First-principles data

L12 trinickel silicide, Au$_\text{Si}$ center, x_Au = 25% by PBEsol → cell length a 3.511 angstrom, average bond length at the dopant site (12 nearest neighbors) 2.545 angstrom, volume change per atom 4.394 %
GaAlNSb (Cc), O substituting for N, 1 in 8 by r2SCAN → cell length a 7.464 angstrom, unit-cell parameter b 7.463 angstrom, unit cell dimension c 6.282 angstrom, average bond length at the dopant site (4 nearest neighbors) 2.159 angstrom, volume change per atom 0.957 %
Cu$_2$In$_2$S$_3$Te (C2, monoclinic) by r2SCAN → cell length a 12.77 angstrom, unit-cell parameter b 5.715 angstrom, unit cell dimension c 5.682 angstrom
BaPtAuAs2 (Cmme) by r2SCAN → cell length a 6.525 angstrom, unit-cell parameter b 6.534 angstrom, unit cell dimension c 10.30 angstrom